Compound  System  Functional  Remark  Result
amorphous In-Ga oxide (In:Ga = 1:1)  O atom (bonded to 2 In and 1 Ga; 3.54 Å from the defect) at interstitial H (charge +1; as a hydroxyl; nearest metals Ga at 2.4 Å, Ga at 2.5 Å, Ga at 2.5 Å, Ga at 2.6 Å and In at 3.2 Å)  r2SCAN  such values missed their lab check; a learned potential made the glass  C_Q(¹⁷O) 7.01 MHz; asymmetry parameter η of the electric field gradient tensor 0.19
amorphous indium gallium oxide with an atomic In:Ga ratio of 1:5  O atom (bonded to 3 Ga at 1.85 to 1.98 Å), quenched structure 8, no defects  r2SCAN  such values missed their lab check; a learned potential made the glass  C_Q(¹⁷O) 5.24 MHz; asymmetry parameter η of the electric field gradient tensor 0.67
amorphous gallium zinc oxide with an atomic Ga:Zn ratio of 5:1  O atom (bonded to 2 Ga and 1 Zn; 3.24 Å from the defect) at interstitial H (charge -1; as a hydroxyl; nearest metals Ga at 2.4 Å, Zn at 2.5 Å, Zn at 2.5 Å, Ga at 2.6 Å and Ga at 2.7 Å)  LAK on r2SCAN geometries  such values missed their lab check; a learned potential made the glass; metals trap two of the electrons; includes a lasting rearrangement of the glass  C_Q(¹⁷O) 3.50 MHz
amorphous indium zinc oxide with an atomic In:Zn ratio of 2:1  O atom (bonded to 5 In; to 4 In without the defect; 2.58 Å from the defect) at interstitial H (charge -1; as H on metal; nearest metals In at 2.0 Å, In at 2.1 Å, In at 2.8 Å, In at 3.0 Å and Zn at 3.0 Å)  r2SCAN  such values missed their lab check; a learned potential made the glass; usually not the lowest form at this charge; includes a lasting rearrangement of the glass  C_Q(¹⁷O) 1.07 MHz; asymmetry parameter η of the electric field gradient tensor 0.39
amorphous indium zinc oxide with an atomic In:Zn ratio of 1:3  O atom (bonded to 1 In and 3 Zn; 2.70 Å from the defect) at an O vacancy (charge +2; the missing O was bonded to 2 In and 2 Zn; nearest metals Zn at 2.3 Å, Zn at 2.4 Å, In at 2.5 Å, In at 2.6 Å and Zn at 2.9 Å)  HSE06 on r2SCAN geometries  such values missed their lab check; a learned potential made the glass  C_Q(¹⁷O) 1.97 MHz
amorphous mixed oxide of indium, gallium and zinc in the atomic proportions 4:1:1  O atom (bonded to 2 In and 1 Ga; 2.73 Å from the defect) at an O vacancy holding one H (charge -1; as H on metal; the missing O was bonded to 3 In and 1 Zn; nearest metals In at 1.9 Å, Zn at 2.2 Å, In at 2.3 Å, In at 2.5 Å and Ga at 3.2 Å)  HSE06 on r2SCAN geometries  such values missed their lab check; a learned potential made the glass; it may ionize in a larger cell; metals trap two of the electrons, and in HSE06 such forms are almost never as stable as charge +1  C_Q(¹⁷O) 4.26 MHz
amorphous mixed oxide of indium, gallium and zinc in the atomic proportions 4:2:3  O atom (bonded to 3 In and 1 Zn; 2.94 Å from the defect) at an O vacancy holding one H (charge -1; as H on metal; the missing O was bonded to 1 In, 1 Ga and 2 Zn; nearest metals Zn at 1.6 Å, Ga at 1.7 Å, Zn at 2.0 Å, In at 2.6 Å and Zn at 3.2 Å)  r2SCAN  such values missed their lab check; a learned potential made the glass; it may ionize in a larger cell; metals trap two of the electrons, and in HSE06 such forms are almost never as stable as charge +1  C_Q(¹⁷O) 2.31 MHz; asymmetry parameter η of the electric field gradient tensor 0.85
amorphous mixed oxide of indium, gallium and zinc in the atomic proportions 3:1:1  O atom (bonded to 2 In and 1 Zn; 3.01 Å from the defect) at an O vacancy (charge +2; the missing O was bonded to 3 In; nearest metals In at 2.4 Å, In at 2.5 Å, In at 3.0 Å, Zn at 3.1 Å and In at 3.2 Å)  r2SCAN  such values missed their lab check; a learned potential made the glass  C_Q(¹⁷O) 5.91 MHz; asymmetry parameter η of the electric field gradient tensor 0.09